First-principles data

[r²SCAN+rVV10] AgZnBeAlTe4 (space group P222): formation energy per atom = -0.41 eV per atom
[r²SCAN+rVV10] hcp magnesium metal (space group P6_3/mmc): formation energy per atom = 0.00 eV per atom
[r²SCAN] RbLi3(O2)2 (space group C2/m): formation energy per atom = -1.31 eV per atom
[r²SCAN] SrHfN2 (space group P4/nmm): formation energy per atom = -1.62 eV per atom
[r²SCAN] Rb3Nb8O12 (space group I4/mmm): formation energy per atom = -2.32 eV per atom
[HSE06] LiMg3Ti7SiO16 (space group P1): formation energy per atom = -2.96 eV per atom
[HSE06+D3] (NH4)8(ClO4)(IO4)7 (space group C2): formation energy per atom = -0.39 eV per atom
[r²SCAN] LaYV2O6 (space group P2_1/m): formation energy per atom = -3.28 eV per atom
[r²SCAN] 5H-BaIrO3 (space group C2/m): formation energy per atom = -1.79 eV per atom
[r²SCAN] Y2Ta2O5N2 (space group I4_122): formation energy per atom = -2.95 eV per atom
[r²SCAN+rVV10] CuZnGaSi3S3 (space group C2/m): formation energy per atom = -0.49 eV per atom
[r²SCAN+rVV10] mercury indium selenide (space group Fd-3m): formation energy per atom = -0.57 eV per atom
[r²SCANh] NiAl6TiO12 (space group R-3): formation energy per atom = -3.12 eV per atom
[r²SCAN+rVV10] SrAg2Sn2Cl8 (space group Pnn2): formation energy per atom = -1.37 eV per atom
[r²SCAN+rVV10] KTl6MoP8O16F16 (space group C2/m): formation energy per atom = -2.25 eV per atom
[r²SCAN] ScSn3 (space group Cmcm): formation energy per atom = -0.33 eV per atom